crystal	case	functional	remark	result
W-site Sb in amorphous W36Si14N50	mean across local environments, one per site	RPBE on r²SCAN geometries	not checked against measurements; a learned potential made the glass; only 1 site gave a value; sites were chosen for an easy hop of the host's atom	dopant–vacancy pair binding energy, adjacent W vacancy, positive if attractive 0.57 eV; relative activation energy for vacancy hopping vs W (barrier difference less binding) -0.42 eV
W-site Bi in amorphous W36Si14N50	mean across local environments, one per site	RPBE on r²SCAN geometries	not checked against measurements; a learned potential made the glass; only 1 site gave a value; sites were chosen for an easy hop of the host's atom	dopant–vacancy pair binding energy, adjacent W vacancy, positive if attractive 0.60 eV; relative activation energy for vacancy hopping vs W (barrier difference less binding) -0.44 eV
Bi on W's site in amorphous W4N	mean over sites	RPBE on r²SCAN geometries	not checked against measurements; a learned potential made the glass; only 2 sites gave a value; sites were chosen for an easy hop of the host's atom	dopant–vacancy pair binding energy, adjacent W vacancy, positive if attractive 1.42 eV